## aqueous species Bi(C<sub>2</sub>H<sub>3</sub>N<sub>3</sub>)(H<sub>2</sub>O)<sub>7</sub>³⁺, square antiprismatic, singlet, ligand bound by 1 ring N, protonated at ring N; ligand, in any protonation state: 1,2,4-triazole
B3LYP-D4/C-PCM with 12 explicit outer waters results
mean coordination bond length ⟨Bi–N(ring)⟩: 2.569 Å
mean Bi–O(aqua) distance: 2.541 Å
n<sub>HB</sub> donated to outer-shell waters: 13
number of solute–outer water hydrogen bonds with the solute as acceptor: 5